First-principles data

ωB97X-D3(BJ) gives the transition state for formation of Rh(SiH3)(CO)4 and H2 from RhH(CO)4 and SiH4 by homogeneous vapor-phase silylation (singlet path) a Rh-H distance (breaking bond) of 1.67 Å, a Rh-H Mayer bond order (breaking bond) of 0.54, a H-Si distance (breaking bond) of 1.65 Å, a H-Si Mayer bond order (breaking bond) of 0.60, a Rh-Si distance (forming bond) of 2.58 Å and a Rh-Si Mayer bond order (forming bond) of 0.53.
ωB97X-D3(BJ) gives the bimolecular gas-phase exchange RhCl(CO)2 + AlH(CH3)2 → RhH(CO)2 + Al(CH3)2Cl a Rh-H distance (new bond in the first product) of 1.52 Å, a Rh-H Mayer bond order (new bond in the first product) of 0.92, a Hirshfeld charge on the Rh in the first product of 0.08 e, a Al-Cl distance (new bond in the second product) of 2.11 Å, a Al-Cl Mayer bond order (new bond in the second product) of 1.14 and a Hirshfeld charge on the Al in the second product of 0.58 e.
ωB97X-D3(BJ) gives the bimolecular gas-phase exchange RhCl(PF3)2 + AlH(CH3)2 → RhH(PF3)2 + Al(CH3)2Cl a Rh-H distance (new bond in the first product) of 1.63 Å, a Rh-H Mayer bond order (new bond in the first product) of 0.71, a Hirshfeld charge on the Rh in the first product of 0.07 e, a Al-Cl distance (new bond in the second product) of 2.11 Å, a Al-Cl Mayer bond order (new bond in the second product) of 1.14 and a Hirshfeld charge on the Al in the second product of 0.58 e.
ωB97X-D3(BJ) gives the bimolecular gas-phase exchange RhCl3 + AlH(CH3)2 → RhHCl2 + Al(CH3)2Cl a Rh-H distance (new bond in the first product) of 1.51 Å, a Rh-H Mayer bond order (new bond in the first product) of 0.94, a Hirshfeld charge on the Rh in the first product of 0.44 e, a Al-Cl distance (new bond in the second product) of 2.11 Å, a Al-Cl Mayer bond order (new bond in the second product) of 1.14 and a Hirshfeld charge on the Al in the second product of 0.58 e.
ωB97X-D3(BJ) gives the bimolecular gas-phase exchange RhF6 + SiH2Cl2 → RhHF5 + SiHCl2F (remark: a species has a lower, rearranged form) a Rh-H distance (new bond in the first product) of 1.55 Å, a Rh-H Mayer bond order (new bond in the first product) of 0.82 and a Hirshfeld charge on the Rh in the first product of 0.92 e.
ωB97X-D3(BJ) gives gaseous RhH(CO)2⁺ (doublet, cation of: dicarbonylhydridorhodium) a Rh-H distance of 1.504 Å, a Rh-C distance (center to ligand) of 2.004 Å, a C-Rh-C angle of 170 degrees and a C-Rh-H angle of 85 degrees.
ωB97X-D3(BJ) predicts that gaseous RhH(CO)⁻ (doublet, anion of: carbonylhydridorhodium) has a Rh-H distance of 1.747 Å, a Rh-C distance of 1.831 Å and a C-Rh-H angle of 180 degrees.